The Be interstitial (Be_i) in HfTaN (space group P4/nmm) was studied in r2SCAN meta-GGA (remark: with one N atom pushed out of its site), where its partial atomic volume of a single added Be atom equals 15.6 Å³.
Within r2SCAN meta-GGA, the Be interstitial (Be_i) in Ti2SiC (space group P63/mmc) is found to have a partial atomic volume of a single added Be atom of 4.9 Å³ and a net cell magnetic moment change ΔM for one added Be atom of 0.00 Bohr magnetons.
Within r2SCAN meta-GGA, the Be interstitial (Be_i) in pseudowollastonite-type strontium metasilicate is found to have a partial atomic volume of a single added Be atom of 9.6 Å³ and a net cell magnetic moment change ΔM for one added Be atom of 0.00 Bohr magnetons.
Within r2SCAN meta-GGA, the Be interstitial (Be_i) in Cu8Si (space group I4/mmm) is found to have a partial atomic volume of a single added Be atom of 14.0 Å³ and a net cell magnetic moment change ΔM for one added Be atom of 0.00 Bohr magnetons.